Compound  System  Functional  Remark  Result
reaction RuO(dmpd)* → Ru(dmpd)* + O* on Ru(10-15)  dmpd: 2,4-dimethylpentadienyl  harmonic transition-state theory on rev-vdW-DF2  this method missed its lab check on barriers; the barrier may be too low, as DFT didn't follow the whole path  log10(k1/s⁻¹), forward step, T = 200 °C 8.6; log10(k1/s⁻¹), forward step, T = 300 °C 9.3; log10(k1/s⁻¹), forward step, T = 400 °C 9.8; log10(k_rev/s⁻¹) at 300 °C, per site at unit coverages 4.2
dissociation of adsorbed CH3I into adsorbed CH3 and I on Mo(321)  -  harmonic transition-state theory on r2SCAN+rVV10//rev-vdW-DF2  the same calculation in rev-vdW-DF2 missed its lab check on barriers  log10(k1/s⁻¹), forward step, T = 200 °C 11.8; log10(k1/s⁻¹), forward step, T = 300 °C 11.9; log10(k1/s⁻¹), forward step, T = 400 °C 12.0; log10(k_rev/s⁻¹) at 300 °C, per site at unit coverages -11.4; log10 of the reaction probability per gas-surface collision at 300 °C 0.0
surface step CHCHCHCHC(C)O* + O* → CCHCHCHC(C)O* + OH* on the (211) face of iridium  -  harmonic transition-state theory on optB88-vdW//rev-vdW-DF2  the same calculation in rev-vdW-DF2 missed its lab check on barriers; a much lower path may exist  lg(kf/s⁻¹) at 200 °C, site-normalised, unit coverages -6.8; lg(kf/s⁻¹) at 300 °C, site-normalised, unit coverages -3.4; lg(kf/s⁻¹) at 400 °C, site-normalised, unit coverages -1.0; log10(k_rev/s⁻¹) at 300 °C, per site at unit coverages -1.7
the reaction Rh(EtCp)(CO)* → Rh(EtCp)* + CO* on Rh(111)  -  harmonic transition-state theory on RPBE//rev-vdW-DF2  -  log10(k1/s⁻¹), forward step, T = 200 °C 12.0; log10(k1/s⁻¹), forward step, T = 300 °C 12.1; log10(k1/s⁻¹), forward step, T = 400 °C 12.2; log10(k_rev/s⁻¹) at 300 °C, per site at unit coverages 10.5